DFT results

Within r2SCAN-L, substitutional Ge on the P site (site 2 of 2) in Cu3P2O8 (R3, No. 146) (1 in 4) (remark: not the ground state) is found to have a cell spin magnetic moment of 3 μ_B and a max. atomic spin moment ms of 0.618 μ_B.
the iridium ruthenium oxide IrRuO4 (P21/c, No. 14) was studied in DFT-r2SCAN, where its volume per atom equals 9.6 Å³ per atom.
Within DFT-r2SCAN, the (1 1 0) face of In3NP2 (Cmc21, No. 36) (7.7 Å film) is found to have a γ_surf of 0.64 J/m^2.
Substitutional Cu on the Pt site in Y-Pt-Pd-In compound YPtPdIn (F-43m, No. 216) (1 in 8) was studied in HSE12s, where its electronic density of states near the Fermi level (within about 0.4 eV) equals 0.404 states/eV per atom.